Calculated properties

At the r²SCAN+rVV10 level, a single Ru adatom on Ta(110) with Si in a quarter of its top layer (remark: the added element's arrangement is assumed) shows a shortest adatom–Ta bond length at the saddle point of the hop with the lowest activation energy of 2.33 Å, an elevation above the unadsorbed surface's outermost atom at the activated state of the easiest hop of 1.75 Å, a Bader charge at the transition state for the most favourable hop of -0.77 e and an absolute value of the Hirshfeld-projected spin moment on the adatom, easiest-hop TS of 0.06 Bohr magnetons.